First-principles data

According to r²SCAN+rVV10, a 2-atom Rh cluster on bare Si0.5Ge0.5(100), with buckled dimers (p(2×2)) (lowest form found, including any reaction with the surface) (remark: an atom lies within the surface; it reacts with the surface, and a lower structure may well be missing) has a closest Rh···Rh contact within the cluster of 2.95 angstrom, a shortest distance to a surface Si atom of 2.28 angstrom, a net Hirshfeld spin moment of the cluster of 0.0 μ_B and a binding energy of the cluster to the surface, relative to the free cluster in the same frozen geometry (positive if bound) of 9.24 eV.
According to r²SCAN+rVV10, Rh_3 on α-cristobalite SiO2(101) with 4.9 Cl/nm² (lowest heaped or upright form) (remark: the heaped form may be barely stable, or a saddle) has a closest Rh···Rh contact within the cluster of 2.35 angstrom, a shortest distance to a surface Cl atom of 2.46 angstrom, a total Bader charge of the cluster of 0.01 e, a net Hirshfeld spin moment of the cluster of 3.0 μ_B and a binding energy of the cluster to the surface, relative to the free cluster in the same frozen geometry (positive if bound) of 1.27 eV.
According to r²SCAN+rVV10, Rh_2 cluster on graphene (lowest heaped or upright form) has a closest Rh···Rh contact within the cluster of 2.36 angstrom, a shortest distance to a surface C atom of 2.26 angstrom, a total Bader charge of the cluster of 0.18 e, a net Hirshfeld spin moment of the cluster of 3.8 μ_B and a binding energy of the cluster to the surface, relative to the free cluster in the same frozen geometry (positive if bound) of 1.32 eV.
According to r²SCAN+rVV10, adsorbed Rh cluster of size n = 5 on Mo(110) (lowest heaped or upright form) has a closest Rh···Rh contact within the cluster of 2.53 angstrom, a shortest distance to a surface Mo atom of 2.39 angstrom, a total Bader charge of the cluster of -2.08 e, a net Hirshfeld spin moment of the cluster of 0.0 μ_B and a binding energy of the cluster to the surface, relative to the free cluster in the same frozen geometry (positive if bound) of 16.27 eV.
According to r²SCAN+rVV10, a 4-atom Rh cluster on bare ZrN(100) (lowest flat-lying form) has a closest Rh···Rh contact within the cluster of 2.94 angstrom, a shortest distance to a surface N atom of 1.97 angstrom, a total Bader charge of the cluster of -2.31 e, a net Hirshfeld spin moment of the cluster of 0.6 μ_B and a binding energy of the cluster to the surface, relative to the free cluster in the same frozen geometry (positive if bound) of 14.48 eV.
At the r²SCAN+rVV10 level, adsorbed Rh cluster of size n = 4 on Ag(111) (lowest heaped or upright form) (remark: its magnetic state differs between methods) shows a closest Rh···Rh contact within the cluster of 2.41 angstrom, a shortest distance to a surface Ag atom of 2.69 angstrom, a total Bader charge of the cluster of -0.05 e, a net Hirshfeld spin moment of the cluster of 5.8 μ_B and a binding energy of the cluster to the surface, relative to the free cluster in the same frozen geometry (positive if bound) of 5.56 eV.
At the r²SCAN+rVV10 level, Rh_2/NiAl(110) (clean surface) (lowest flat-lying form) shows a closest Rh···Rh contact within the cluster of 2.59 angstrom, a shortest distance to a surface Al atom of 2.32 angstrom, a total Bader charge of the cluster of -1.99 e, a net Hirshfeld spin moment of the cluster of 1.1 μ_B and a binding energy of the cluster to the surface, relative to the free cluster in the same frozen geometry (positive if bound) of 7.52 eV.
According to r²SCAN+rVV10, a 3-atom Rh cluster on bare C54-TiSi2(001) (lowest form found, including any reaction with the surface) (remark: it reacts with the surface, and a lower structure may well be missing; the thin slab distorts; the surface is metastable, as it has a lower form) has a closest Rh···Rh contact within the cluster of 2.74 angstrom, a shortest distance to a surface Si atom of 2.25 angstrom, a total Bader charge of the cluster of -3.52 e, a net Hirshfeld spin moment of the cluster of 0.0 μ_B and a binding energy of the cluster to the surface, relative to the free cluster in the same frozen geometry (positive if bound) of 16.96 eV.
At the r²SCAN+rVV10 level, a 4-atom Rh cluster on fluorinated α-Al2O3(0001), with 15.3 bridging F per nm² (lowest flat-lying form) shows a closest Rh···Rh contact within the cluster of 2.30 angstrom, a shortest distance to a surface F atom of 3.02 angstrom, a total Bader charge of the cluster of 0.10 e, a net Hirshfeld spin moment of the cluster of 4.0 μ_B and a binding energy of the cluster to the surface, relative to the free cluster in the same frozen geometry (positive if bound) of 0.50 eV.
According to r²SCAN+rVV10, a 6-atom Rh cluster on clean beta-phase Si3N4(0001) (lowest heaped or upright form) (remark: the surface is metastable, as it has a lower form) has a closest Rh···Rh contact within the cluster of 2.44 angstrom, a shortest distance to a surface N atom of 1.98 angstrom, a total Bader charge of the cluster of -0.19 e, a net Hirshfeld spin moment of the cluster of 1.8 μ_B and a binding energy of the cluster to the surface, relative to the free cluster in the same frozen geometry (positive if bound) of 19.23 eV.
At the r²SCAN+rVV10 level, Rh_2/TiN(100) (clean surface) (lowest heaped or upright form) shows a closest Rh···Rh contact within the cluster of 2.37 angstrom, a shortest distance to a surface N atom of 1.97 angstrom, a total Bader charge of the cluster of -0.65 e, a net Hirshfeld spin moment of the cluster of 2.2 μ_B and a binding energy of the cluster to the surface, relative to the free cluster in the same frozen geometry (positive if bound) of 4.00 eV.
According to DFT (PBEsol), a 3-atom Rh cluster on θ-TaN(0001) terminated by one monolayer of NH in the next N positions (lowest flat-lying form) (remark: an idealized termination) has a closest Rh···Rh contact within the cluster of 2.31 angstrom, a shortest distance to a surface N atom of 1.99 angstrom, a total Bader charge of the cluster of 0.55 e, a net Hirshfeld spin moment of the cluster of 0.0 μ_B and a binding energy of the cluster to the surface, relative to the free cluster in the same frozen geometry (positive if bound) of 2.92 eV.